Simulation summary

## monoclinic C₁₀H₈N₂S₂ in P2₁/c, monoclinic, 2 GPa
HSE06+D3 results
average electron effective mass: 1.21 m_e

## cubic CoCuRhW in F4̄3m, cubic
HSE06 hybrid DFT results
mean atomic volume: 13.2 Å³/atom